DFT results

Calculations on a freestanding sheet of ordered W0.5Mo0.5S2 (in-plane uniaxial ε = +1%, ⊥ shortest lattice translation) with LDA yield an electron affinity of 4.31 eV.
Calculations on a freestanding sheet of ordered In0.5Ga0.5Se (uniaxial Δa/a0 = +1%, with a the shortest lattice vector) with PBEsol (remark: doubtful) yield an electron affinity of 4.48 eV.
With revPBE, we obtain for a sheet of WReS2Se2 (remark: doubtful) an electron affinity of 3.63 eV.
Calculations on a freestanding sheet of InSe (indium monoselenide) (in-plane uniaxial ε = +1.2%, ⊥ shortest lattice translation) with PBE yield an electron affinity of 4.55 eV.
Calculations on a freestanding sheet of GaIn5S6 with PBEsol (remark: doubtful) yield an electron affinity of 4.42 eV.
With PBE, we obtain for a freestanding sheet of BePTe3 an electron affinity of 4.45 eV.
With PBE, we obtain for a freestanding sheet of BiSbSeTe2 (remark: doubtful) an electron affinity of 4.50 eV.
With PBEsol, we obtain for a sheet of HfZrS2Se2 (+1% biaxial strain in its plane) an electron affinity of 5.28 eV.
Calculations on a freestanding sheet of SnTe (tin(II) telluride) (in-plane uniaxial ε = +0.75%, ⊥ shortest lattice translation) with HSE06@PBE (remark: doubtful: the k-points may have missed a band edge, or a crossing of bands) yield an electron affinity of 3.21 eV.
Calculations on a freestanding sheet of SbGaSe2Te with WC (remark: doubtful) yield an electron affinity of 4.38 eV.
Calculations on a sheet of Bi2Te2Se (+2% biaxial strain in its plane) with HSE06@PBE yield an electron affinity of 4.64 eV.
Calculations on a freestanding sheet of CdCl2 (cadmium(II) chloride) (in-plane εxx = εyy = -0.8%) with PBE yield an electron affinity of 4.18 eV.
Calculations on a sheet of MoO3 (-0.5% uniaxial strain in its plane, at right angles to a shortest lattice vector) with HSE03 yield an electron affinity of 6.61 eV.
With PBE, we obtain for a freestanding sheet of ordered WS0.5Se1.5 (remark: doubtful) an electron affinity of 3.34 eV.
Calculations on a freestanding sheet of BiAsS3 (constrained to the BiSbS3 lattice) with HSE06@PBE yield an electron affinity of 4.82 eV.
Calculations on a freestanding sheet of PtNiO4 (in-plane εxx = εyy = +1%) with PBE yield an electron affinity of 6.99 eV.